First-principles data

## Cs2SnBrClI4 (space group I4mm, no. 107), ε_biax = +3% in the (001) plane
r²SCAN results
atomic volume: 44.0 Å³/atom